Formula  Space group  Case  Functional  Remark  Result
ScVO4  Cmcm  -  MS0  -  electron effective mass m* 1.24 m₀
ZnScRbBrCl₅  P1  -  LDA+U  doubtful: it includes the strain energy of another functional's geometry  E_mix (ref. RbScZnBr₆ and RbScZnCl₆, both P312) -0.347 meV/atom
ScAgSe₂ (scandium silver selenide)  P3m1  -  PET-OMat-S (machine-learned potential)  -  c44 12.46 GPa; ν (Hill average) 0.365; polycrystalline longitudinal sound velocity 3.909 km s⁻¹; transverse elastic wave velocity in the polycrystal 1.802 km s⁻¹; Debye temperature (elastic) 208.8 K
Sr₂TeH₂  I4/mmm  -  DFT-PBEsol  -  E_form -1.06 eV/atom
Pd₂CaAsP₃  Imm2  +1.2% biaxial strain in the (001) plane  PET-OMat-S (machine-learned potential)  -  lowest optical phonon frequency at Γ (imaginary shown as negative) 25.29 cm⁻¹
ordered Ta₀.₂₅Nb₀.₇₅P  Cm  -  DFT-r2SCAN  -  mean interatomic distance between phosphorus and its 6 nearest neighbouring atoms 2.540 Å
Ta-In compound Ta₃In  P4/mmm  -1.2% biaxial strain in the (100) plane  mBEEF  -  atomic volume 18.0 Å³ per atom
Al₃NAs₂  I4̄m2  at 8 GPa  PET-OMat-S+D3(BJ) (machine-learned potential)  -  atomic volume 16.4 Å³ per atom